We ran r2SCAN meta-GGA on tetragonal Ti₆ReOs₄Bi (space group #129) and found that its mass per unit volume is 11.60 g/cm³, its cohesive energy of the solid is 6.44 eV per atom and its electronic density of states at the Fermi level N(EF) is 0.366 per eV per atom.